Simulation summary

At the r2SCAN+rVV10 level, an unsupported 8-cation-layer HfO2 (110) slab cleaved from the monoclinic P21/c phase (HCl adsorbed on both faces, 3 per 38 Å² on each) (remark: not checked against measurements) shows an in-plane surface stress normal to the 5.25 Å lattice vector (positive = tensile) of -2.44 N/m.